Computed values

Y2PtAl8 [P4/mmm] | r2SCAN meta-GGA | zz component of the Pt electric-field-gradient tensor in its principal axis system: 6.68 ×10²¹ V/m² | asymmetry parameter of the electric field gradient at Pt: 0.00
half-Heusler SnCoV, electrons | HSE06 with spin–orbit coupling | Seebeck coefficient (1e+18 cm⁻³ doping, 300 K): -631 uV/K | Seebeck coefficient (1e+19 cm⁻³ doping, 300 K): -433 uV/K | Seebeck coefficient (1e+20 cm⁻³ doping, 300 K): -239 uV/K | Seebeck coefficient (1e+21 cm⁻³ doping, 300 K): -84 uV/K
glassy Te0.66Se0.29Ge0.05 | r2SCAN with HSE06's shift | calculated Tauc optical gap: 0.847 eV
gamma-Ca2SiO4 [Pnma] | r2SCAN meta-GGA | direction-averaged coefficient of linear thermal expansion (CLTE) at 300 K: 8.0 10⁻⁶/K | mean αL (300–1000 K): 9.4 10⁻⁶/K | αL (full QHA, 300 K): 8.3 10⁻⁶/K | average Gruneisen parameter at 300 K: 1.05 | (∂P/∂T)_V at 300 K: 2.3 MPa/K | zero-point lattice expansion ΔV/V: 0.79 % of volume [measured: Ca2SiO4 (β, P21/c): linear thermal expansion coefficient = 14.4 10⁻⁶/K (mean)]
PuRhSc2O8 [Cmmm, no. 65] | r2SCAN meta-GGA | effective mass of electrons along the crystallographic c axis: 3.2 mₑ | electron effective mass along a: 19 mₑ | me* along b: 23 mₑ
Au2Pd9Nb [P4/mmm, no. 123] | r2SCAN meta-GGA | zz component of the Au electric-field-gradient tensor in its principal axis system: 2.54 ×10²¹ V/m² | asymmetry parameter of the electric field gradient at Au: 0.00
Mn2Ca3Si4O14 [C2/c, no. 15] | r2SCAN with spin–orbit coupling | magnetocrystalline anisotropy coefficient: 0.052 MJ/m³ | MCA energy: 0.044 meV per magnetic atom
Ba3BO3As [P63/mmc, no. 194], C_As defect | r2SCAN with HSE06 band edges | (2+/1+) double donor level above the valence band: 0.16 eV
orthorhombic Ca2Si [Pnma], Si vacancy | DD-RSH-CAM (remark: further charges may be stable) | (2+/1+) double donor level above the valence band: 0.48 eV | (2+/1+) double donor level below the conduction band: 0.20 eV
HgZn3O4 [Pmn21] | HSE06 with spin–orbit coupling | undoped Seebeck coefficient α at 600 K (scattering rate ∝ DOS): -1014 uV/K | undoped Seebeck coefficient α at 900 K (scattering rate ∝ DOS): -667 uV/K
SrRh2Zn [R-3m] | r2SCAN meta-GGA | energy above the convex hull: 47 meV per atom
VNi5Rh2 [Pbam] | r2SCAN with spin–orbit coupling | m_orb(Rh) for M ∥ c: 0.030 μB | local orbital moment on Rh for spin quantisation along the a axis: 0.026 μB